First-principles data

1. TiCr$_{6}$P$_{4}$ in P$\bar{6}$m2, hexagonal: r²SCAN (remark: metallic, and in good metals electrons carry most of the heat) Pugh ratio (K/G) 1.45, speed of sound (longitudinal) 6.91 km/s, speed of sound (transverse waves) 4.15 km/s, Debye sound velocity v$_{D}$ 4.59 km/s, Debye temperature (Θ$_{D}$) 586 K, minimum lattice contribution to the thermal conductivity 1.6 W/m·K
2. RbAgNiF$_{6}$ in P312, trigonal: r2SCAN+U E_above_hull 71 meV atom⁻¹, ρ 3.88 g/cm³
3. Eu$_{6}$OsO$_{12}$ in R$\bar{3}$, rhombohedral, 189Os Mössbauer resonance: r²SCAN Os isomer shift relative to a ¹⁸⁹Ir source -0.99 mm/s
4. CaAg3Rh4O12 in Im-3: r²SCAN μ_0M_s 0.050 T, spin polarization at the Fermi level -73 %
5. V5CoIr4 in P4/mmm: r²SCAN total DOS at the Fermi energy calculated with SOC 0.91 per eV per atom, binding energy per atom relative to free atoms (SOC included) 5.79 eV per atom
6. TiNb5 in C2/m: r²SCAN elastic constant C$_{46}$ -5.6 GPa
7. Hf$_{3}$Zr$_{3}$In$_{2}$ in Pmmm, orthorhombic: r²SCAN plasma frequency ω$_{p}$ 3.39 eV, RMS Fermi velocity 3.64 ×10⁵ m/s, product of electrical resistivity ρ and carrier mean free path λ 16.1 ×10⁻¹⁶ Ω m², minimum plasma frequency 3.25 eV, ħω_p (max) 3.51 eV, ρλ along the most favorable axis 15.3 ×10⁻¹⁶ Ω m²
8. CaAu$_{8}$Ga$_{2}$ in C2/m, monoclinic: r²SCAN Au 5d orbital occupancy per atom 9.7, mean energy of the filled gold 5d states measured from the Fermi level -4.85 eV, Ga 4s orbital occupancy per atom 1.4, mean energy of the filled gallium 4s states measured from the Fermi level -6.86 eV, Ga 4p orbital occupancy per atom 2.5, mean energy of the filled gallium 4p states measured from the Fermi level -4.36 eV